First-principles data

| compound | space group | case | method | remark | E_f [eV] |
|---|---|---|---|---|---|
| HfSn3S6Se2 | P3m1, #156 | neutral sulfur vacancy (VS) (site 2 of 6), 36-atom cell, from the pure elements | r2SCAN+D3(BJ) | - | 1.86 |
| Mg-Hf-Ni compound MgHfNi4 | F-43m, #216 | neutral hydrogen in an interstitial position (H_i), 24-atom cell, from the pure elements | LDA | doubtful: it includes the strain energy of another functional's geometry | -0.04 |
| yttrium platinum boride (YPt6B2) | P6/mmm, #191 | neutral yttrium vacancy (VY), 54-atom cell, from the pure elements | PET-OMat-S (machine-learned potential) | - | 5.49 |
| Pb5SnS5Se | Pm, #6 | neutral selenium-on-sulfur antisite (SeS) (site 5 of 5), 24-atom cell, from the pure elements | r2SCAN+rVV10 | - | 0.15 |
| manganese iron silicide (MnFeSi) | P3m1, #156 | neutral manganese-on-iron antisite (MnFe) (next to 2 Mn and 6 Si), 36-atom cell, from the pure elements | LDA | not the ground state; doubtful: it includes the strain energy of another functional's geometry | 0.62 |
| LiAcSbH | P3m1, #156 | neutral antimony vacancy (VSb), 32-atom cell, from the pure elements | GGA-PBEsol | - | 3.70 |
| Cd4Hg2SeTe5 | P3m1 | neutral Te vacancy (site 1 of 5), 36-atom cell, from the pure elements | optB88-vdW | doubtful: it includes the strain energy of another functional's geometry | 0.85 |
| HfTiCo2Cu2Al2 | P-4m2, #115 | neutral aluminum-on-copper antisite (AlCu), 32-atom cell, from the pure elements | r²SCAN | - | -0.15 |
| Pd-Cu compound Pd7Cu | Fm-3m, #225 | neutral palladium vacancy (VPd) (next to 12 Pd), 32-atom cell, Pd-rich | GGA-PBEsol | - | 1.41 |
| Mo4SSe5Te2 | P1 | neutral Mo vacancy (site 2 of 4), 24-atom cell, from the pure elements | r2SCAN+SOC | doubtful: it includes the strain energy of another functional's geometry | 3.84 |
| BaCu2Si | R-3m | neutral Si-on-Cu antisite, 32-atom cell, from the pure elements | PET-OMAD-S (machine-learned potential) | - | -0.04 |
| Gd2SCl4 | C2/c, #15 | neutral sulfur-on-chlorine antisite (SCl) (next to 2 Gd), 28-atom cell, from the pure elements | TM | doubtful: it includes the strain energy of another functional's geometry | 2.62 |
| Sc-Rh-Pd-Ga compound Sc3RhPd2Ga3 | P-62m, #189 | neutral rhodium-on-scandium antisite (RhSc), 27-atom cell, from the pure elements | r²SCAN | - | 1.48 |
| barium niobium arsenide (BaNbAs) | P4/nmm, #129 | neutral interstitial barium (Ba_i), 48-atom cell, from the pure elements | PET-OMat-S (machine-learned potential) | - | 2.19 |
| InGa6Sb7 | R3m | neutral Cu interstitial, 42-atom cell, from the pure elements | LDA | doubtful: it includes the strain energy of another functional's geometry | 1.23 |
| SiTe2 | C2/c, #15 | neutral interstitial silicon (Si_i), 36-atom cell, Te-rich | OFR2 | doubtful: it includes the strain energy of another functional's geometry | 1.74 |